formula & case & functional & remark & result \\
\hline
HCOO on Ru(0001) with 5.9 preadsorbed O atoms per nm² & periodic surface cell of 1.02 square nanometres & rev-vdW-DF2 & this method missed its lab check on clean surfaces & ΔE$_{form}$ with H$_2$O, CH$_4$ and H$_2$ gases as the energy reference 0.83 eV; shift in adsorption energy vs. the clean surface (positive if weaker) 0.16 eV \\
O interstitial near the interface of SiO$_2$ and Si$_{0.75}$Ge$_{0.25}$(001) strained to Si & 8.5 Å into the Si0.75Ge0.25 from interface 1, bonded to 2 Si at charge 0, Fermi level at the VBM of Si0.75Ge0.25, against O2 molecules & HSE & one site in one model; not converged with the cell's size; not checked against measurements & defect formation energy in charge state 0 -2.79 eV \\